First-principles data

Task: estimate the rev-vdW-DF2 result for the dissociation of adsorbed MoCl5 into adsorbed MoCl4 and Cl on C2H5-precovered Mo(110) (3.6 C2H5 per nm²) (periodic surface cell of 1.12 square nanometres) (remark: this method missed its lab check on clean surfaces' barriers; the layer rearranges into a higher form than its reference, and a lower one may exist; it may split as it lands; only an estimate, as no saddle converged; further bonds break past the saddle).
Answer: forward barrier Ea,fwd, referenced to the adsorbed reactant 0.21 eV

Q: What does r2SCAN+rVV10 give for antipolar orthorhombic (Pbca) ZrO2 with Ge on 12.5% of the cation sites, with the dopants filling adjacent cation planes in turn, normal to the polar phase's a axis (fully relaxed Zr28Ge4O64 supercell) (remark: not checked against measurements)?
A: The smallest pseudocubic lattice constant is 5.037 Å, the intermediate pseudocubic lattice parameter is 5.076 Å and the longest cell edge in the pseudocubic setting is 5.198 Å.

Q: What does r²SCAN give for the recoil ejection of F from the surface of Si(111) with a monolayer of F in on-top sites (one per top-layer Si) (outermost F atom with 1 F-Si bond to the surface, recoil along the outward surface normal, 1.15 nm² cell, 0 K) (remark: this method missed its lab check on differences between elements' cohesive energies)?
A: The energy to remove a neutral F atom to infinity without relaxation is 5.72 eV.

Q: What does scalar-relativistic MP2 give for the Mg + K system (two neutral atoms in free space) (lowest potential curve found, separated-atom asymptote set to zero) (remark: not checked against measurements)?
A: The interatomic potential energy U(r) at r = 2.6 Å is 1.110 eV, the interatomic potential energy U(r) at r = 2.8 Å is 0.671 eV, the interatomic potential energy U(r) at r = 3 Å is 0.385 eV, the interatomic potential energy U(r) at r = 3.25 Å is 0.174 eV and the interatomic potential energy U(r) at r = 3.5 Å is 0.067 eV.

Task: estimate the r2SCAN-D4//ωB97X-D3(BJ) result for gaseous LaF (name: lanthanum monofluoride) (remark: not a one-electron transition, so may not be a spectrum's first strong band).
Answer: vertical ionization energy 5.63 eV

Task: estimate the scalar-relativistic r2SCAN result for the S + Zr system (two neutral atoms in free space) (energetically lowest electronic state obtained).
Answer: energy spacing of the two most stable electronic configurations identified at an interatomic distance of 0.2 Å 0.35 eV, energy spacing of the two most stable electronic configurations identified at an interatomic distance of 0.25 Å 0.18 eV, energy spacing of the two most stable electronic configurations identified at an interatomic distance of 0.3 Å 0.06 eV, energy spacing of the two most stable electronic configurations identified at an interatomic distance of 0.35 Å 0.06 eV, energy spacing of the two most stable electronic configurations identified at an interatomic distance of 0.4 Å 0.71 eV and energy spacing of the two most stable electronic configurations identified at an interatomic distance of 0.9 Å 0.99 eV

Q: What does LAK on r2SCAN geometries give for 3C-SiC (F-43m) with B on 6.25% of the C sites (3.0×10²¹ cm⁻³) (periodic array of neutral dopants, at the undoped r2SCAN lattice, no spin-orbit coupling) (remark: the same calculation in HSE06 missed its lab check; the mass is rough, as the band is strongly mixed)?
A: The optical effective mass of the valence-band holes is 0.732 m₀ and the unscreened plasma frequency is 2.39 eV.

Task: estimate the r2SCAN+rVV10 result for a free-standing brookite TiO2 nanosheet with (100) faces and 6 cation layers (reference cell for hkl: 9.2 × 5.4 × 5.1 Å, adsorbate loading per face: 1 HF per 28 Å²) (remark: not checked against measurements; sensitive to the arrangement of H; the k-mesh can miss a band edge).
Answer: electron affinity E_vac − EC (bulk EC, avg. of both faces) 5.47 eV

Task: estimate the RPBE//rev-vdW-DF2 result for CH3CH2CHC(a) → CH3CHCHC(a) + H(a) on Al3Sc(111)-Al/Sc.
Answer: forward barrier Ea,fwd, referenced to the adsorbed reactant 0.86 eV

Q: What does LDA on PBEsol geometries give for Si randomly substituted for Ti in titanium disilicide [Cmcm, orthorhombic] (3.0 defects per 100 lattice sites, i.e. 9% of the Ti sublattice) (remark: many defects may have changed form on relaxing)?
A: The DOS at EF is 0.30 states/(eV atom).

Task: estimate the r2SCAN+rVV10 result for initially clean a-InGaZnO4 after O → 2 F exchange at 1.7 O sites per nm² (in-plane supercell area: 1.16 nm2) (remark: one patch of a glass that a learned potential made).
Answer: ΔV_vac relative to the unmodified surface, referenced to the bulk-like potential in the slab interior 0.17 eV

Q: What does B2GP-PLYP-D3(BJ)//ωB97X-D3(BJ) give for H⁺ fragment ion production via e⁻ + NbH5 → NbH4 + H⁺ + 2e⁻ in the gas phase (remark: not checked against measurements)?
A: The 0 K thermochemical threshold energy is 15.87 eV.

Q: What does r²SCAN give for vacancy-mediated migration of Au in nickel monoaluminide [Pm-3m, cubic] (substitutional on the Al site, paired with V_Al)?
A: The Bader charge of Au in the lowest-energy configuration is -1.21 e, the Au magnetic moment in the lowest-energy configuration is 0.0 μB, the ground-state relaxation volume is -2.9 Å³, the shortest Au–Ni interatomic distance in the most stable configuration is 2.59 Å and the shortest Au–Al interatomic distance in the most stable configuration is 2.69 Å.

Task: estimate the LAK with a full core hole on r2SCAN geometries result for an O atom (neighbours Zn at 1.89 Å (which has 4 O), Zn at 1.90 Å (4 O), Zn at 1.93 Å (4 O)) in amorphous In-Zn oxide (In:Zn = 1:3) (defect-free, quenched sample 3, 1 eV broadening, energy scale calibrated to ZnO's measured peak) (remark: such values missed their lab check; a learned potential made the glass).
Answer: O K-edge absorption onset at a cross section of 0.25 Mb 531.37 eV, centre of gravity of the oxygen K-edge X-ray absorption spectrum over 528–548 eV 538.37 eV, oxygen K-edge absorption peak energy (1st of 4 peaks) 533.9 eV, O K-edge NEXAFS peak energy (2nd peak out of 4) 535.2 eV, O K-edge absorption peak energy (3rd of 4 peaks) 542.4 eV and O K-edge NEXAFS peak position (4th of 4) 546.8 eV

Q: What does r2SCAN+rVV10 give for HfI4 adsorbed on a full inhibitor layer of acetylacetone (enol) (bound by Hacac + OH* → C5H7O2* + H2O; 3.3 per nm²), less one molecule per cell, on amorphous HfO2 with 6.7 OH per nm² (1.19 nm² cell) (remark: one patch of a glass that a learned potential made)?
A: The shortest adsorbate–surface I–Hf distance (I of the adsorbate, Hf of the surface) is 3.02 Å, the shortest adsorbate–surface Hf–O distance (Hf of the adsorbate, O of the surface) is 2.06 Å, the shortest hafnium–oxygen distance, from the molecule to an inhibitor is 2.01 Å, the h(Hf) of the precursor above the uppermost heavy atom of the unperturbed layer is -1.6 Å and the total Bader charge of the adsorbed molecule is 0.00 e.

Task: estimate the optB88-vdW//rev-vdW-DF2 result for Pt–Cl bond breaking in PtCl* to yield Pt* and Cl* on Si-terminated PtSi(011) (crystal axes b < a < c) (remark: the same calculation in rev-vdW-DF2 missed its lab check; an earlier saddle may be higher).
Answer: forward barrier Ea,fwd, referenced to the adsorbed reactant 0.32 eV